Calculated properties

We ran r2SCAN on Ba2SrBr6 in P-62m, hexagonal and found that its C13 is 22.54 GPa, its C33 is 45.15 GPa, its C44 is 17.69 GPa, its ν_VRH is 0.305, its longitudinal sound velocity vl (polycrystalline) is 3.307 km s⁻¹ and its isotropic aggregate VS is 1.751 km s⁻¹. When KTaSe2 in P63/mmc, hexagonal is calculated with LDA, the C13 is 38.48 GPa, the C33 is 144.6 GPa, the C44 is 45.65 GPa, the ν_VRH is 0.234, the longitudinal sound velocity vl (polycrystalline) is 4.281 km s⁻¹ and the isotropic aggregate VS is 2.522 km s⁻¹.